{"formula": "GeSi₂C₂Sn (100) surface", "sg": "Imm2, No. 44", "case": "7.8 Å film", "xc": "DFT-PBEsol", "average nearest-neighbour interatomic distance [Å]": 2.012, "distance between the top and bottom atomic planes of the slab [Å]": 6.730, "shortest interatomic distance [Å]": 1.779}